formula; case; method; remark; Ge–H distance of the newly created bond at the product geometry [Å]
(100)-oriented Si₀.₅Ge₀.₅ with a 2×1 surface whose dimer atoms each carry one Cl; "etch step (*Ge)(*Si)GeCl2 + H(g) → (*Si)GeHCl2 + *Ge• (H• breaking the Ge-Ge back bond; once the site has reacted with 1 Cl2), at a site with one Ge that starts bonded to Cl at 2.18, Cl at 2.27, Si at 2.44 and Ge at 2.52 Å, whose 2.52 Å bond breaks, 1.22 nm² cell"; r2SCAN+rVV10; "includes the strain of a crowded layer; one random arrangement of the alloy; other bonds change too"; 1.52
hydrogen-terminated germanium (111) with one Ge-H bond per top-layer atom; etch step (*Ge)SiH2(OH) → *GeH + SiH(OH)(g) (SiH(OH) leaving), 1.25 nm² cell; r2SCAN+rVV10; -; 1.54